First-principles data

With rev-vdW-DF2, we obtain for an atomically thin sheet of WMoO6 [Pm, No. 6] (2 layers) (remark: doubtful) an ionization energy of 9.02 eV.

With DFT-LDA, we obtain for the (100) surface of CdZn4SSe4 [I-4m2] (8.0 Å film) an ionization energy of 5.71 eV.

Calculations on the (11-20) surface of HgGa4Sb4Te [R3m] (4.4 Å film) with optPBE-vdW yield an ionization energy of 5.05 eV.

Calculations on the (010) surface of InAl2P3 [Cc] (5.9 Å film) with N12 yield an ionization energy of 5.27 eV.

Calculations on a (100)-oriented Cs2NiH4 surface [I4/mmm, No. 139] (12.2 Å film) with HSE06 hybrid DFT yield an ionization energy of 4.07 eV.

Calculations on a neutral S vacancy (next to 1 Re and 2 Ta) in a sheet of TaMoReS6 (27-atom cell) with HSE06 hybrid DFT yield an ionization energy of 6.03 eV.

With r2SCAN meta-GGA, we obtain for an atomically thin sheet of Zr6PS9Te2 (close pair) an ionization energy of 5.98 eV.

With EV93, we obtain for a (11-20)-oriented KNaHg2Br6 surface [R-3, No. 148] (14.2 Å film) an ionization energy of 6.41 eV.